Calculated properties

CoReAs2 (P63/mmc); MACE-MPA-0 (machine-learned potential); volume 14.9 Å³/atom
Ti3W2Rh (I4/mmm), I4/mmm order with 67% unlike pairs; MS2; density of states within about 0.4 eV of the Fermi level 0.924 states/eV per atom
MnPtCu2 (P4/mmm), at 7.5 GPa; PBEsol+DMFT; computed band gap 0.00 eV
FeNb4Ta3 (P4/mmm), ferromagnetic (001) sheets with alternating magnetization; DFT (r2SCAN); magnetic moment 0.00 μB/atom
W3Fe (Fm-3m); PET-OMat-S (machine-learned potential) (remark: without LO-TO splitting); highest zone-center phonon 193 cm-1
C4H10O (P1), at 3 GPa; r²SCAN+D3(BJ); lowest optical phonon at the zone centre (negative if imaginary) 87.03 cm⁻¹
Sn3S2Se4 (P-3m1), P-3m1 ordering, 17% unlike pairs; r²SCAN+D3(BJ); computed smallest direct gap 1.354 eV
TlLiKSb (R3m); DFT (PBEsol) (remark: doubtful); static dielectric constant 16.8
Sc4Ca2SrO9 (R32); hybrid DFT (HSE06); computed smallest direct gap 5.652 eV
Sc2Ba2O5 (P4/mmm); DFT (PBEsol); computed smallest direct gap 1.581 eV
CaTcF6 (Fm-3m); GAM; formation energy -2.68 eV/atom
C2HCl5 (Pnma), uniaxial ε_[001] = +2.4%, ε⊥ = 0; rVV10; computed smallest direct gap 4.192 eV
Ga2Hf6Si (P4/mmm); MACE-MPA-0 (machine-learned potential); lowest optical phonon at the zone centre (negative if imaginary) 29.11 cm⁻¹
MoCrNb2 (P4/mmm); MACE-MPA-0 (machine-learned potential); lowest optical phonon at the zone centre (negative if imaginary) 165.9 cm⁻¹
Ag3Ni4 (I4/mmm); EAM (force field) (remark: without LO-TO splitting); highest zone-center phonon 244 cm-1
GaCuMn4C2 (P-6m2); SCAN; density of states within about 0.2 eV of the Fermi level 0.314 states/eV per atom; spin polarisation near the Fermi level -46.47 %; largest spin moment on one atom 2.881 μB